DFT results

r2SCAN on HSE06 geometries predicts that interstitial hydrogen in HfZrO4 (hafnium zirconium oxide) (Pc) (polar orthorhombic phase, Hf and Zr in alternate (001) planes, charge 0, spin 1/2, about C1 symmetry, nucleus: Zr with 7 O at 2.05 to 2.25 Å, 3.53 Å from the atom with the most spin) (remark: hardly checked against measurements for such a metal; this charge is never the stable one; much of the isotropic part may be the PAW potential's error; the isotropic part is numerically unsure by about 3 MHz; the orbital term is left out, and may be large; the isotropic part lacks core polarization; in a test radical the isotropic part was over 25% off the all-electron value) has an isotropic ⁹¹Zr hyperfine coupling a of -10.5 MHz.